Hf at the (10-12)[1-210] symmetric tilt grain boundary in hcp Ru, one solute atom per 0.69 nm² by DFT (r2SCAN) (remark: not checked against measurements) -> free-surface segregation energy, ΔE_seg^FS, relative to substitutional solute in bulk Ru, with the solute where cleavage leaves it (negative = segregation favored) -0.99 eV